gaseous NbI2⁻, quintet, anion of: niobium diiodide by ωB97X-D3(BJ) -> ω_harm (mode 2 of 4, numbered by increasing wavenumber) 33 1/cm, ω_harm (mode 3 of 4, numbered by increasing wavenumber) 133 1/cm, ω_harm (mode 4 of 4, numbered by increasing wavenumber) 233 1/cm
RuH2(PF3)4⁻(g) → RuH(PF3)4⁻(g) + H(g) by ωB97M-V//ωB97X-D3(BJ) (remark: not checked against measurements) -> D(0 K) 0.48 eV